DFT results

We ran HISS on As at the Se position in Ba2Ag2NiO2Se2 [I4/mmm] (1 in every 8 substituted) and found that its largest local spin magnetic moment μ_spin is 1.746 μ_B.

When the (11-20) face of Na2LiCoH6 [P-3m1] (7.5 Å thin film) is calculated with MACE-MPA-0 (machine-learned potential), the surface energy γ is 0.45 J/m².

When a neutral Ga vacancy (next to 1 N) in InGa2N2As [P3m1] (24-atom cell) is calculated with PBEsol, the D(E) averaged from about 0.4 eV below to about 0.4 eV above EF is 0.180 states/eV per atom.

We ran vdW-DF-cx on the (010) face of Pb4SnS3Se2 [Cm] (8.4 Å thin film) and found that its calculated minimum direct band gap is 1.313 eV.

We ran rVV10 on the (11-20) face of YGaN2 [P3m1] (5.3 Å thin film) and found that its E_vac − E_CBM is 3.03 eV.

We ran rev-vdW-DF2 on a 2D sheet of Hf2TaSe6 [C2/m] (number of layers: 1) and found that its D(E) averaged from about 0.2 eV below to about 0.2 eV above EF is 0.318 states/eV per atom.

When Sc3BiTe2 [I4/mmm] is calculated with PET-OMAD-S (machine-learned potential) (remark: without LO-TO splitting), the maximum zone-center phonon frequency (no LO-TO splitting) is 223 cm^-1.

When the (010) surface of Ti5Sb [Cmmm] (19.5 Å film) is calculated with LDA, the E_vac − EF is 3.96 eV.